Calculated properties

According to HSE12s, a (010)-oriented film of Ba3In2Bi4 (about 7 Å thick (on the ordered crystal's own axes)) (remark: doubtful: this k-mesh is coarse for a metal) has an electron affinity χ of 3.10 eV. According to HSEsol, a (1 0 0)-oriented surface of Li2TlMnBr6 (P-1) (5.2 Å film) (remark: doubtful: the cells may differ in a second way, such as a distortion that only some of them made, so their differences needn't come from the stated change) has an electron affinity χ of 5.86 eV.